We ran PBEsol on HSE06 geometries on a chromium-for-boron substitution in cubic boron nitride (charge -1, spin 2, about Cs symmetry, nucleus: B with 4 N at 1.50 to 1.59 Å, 2.59 Å from the atom with the most spin) (remark: the sign means little, as η is near 1) and found that its boron-11 quadrupole coupling constant (QCC) is -0.47 MHz.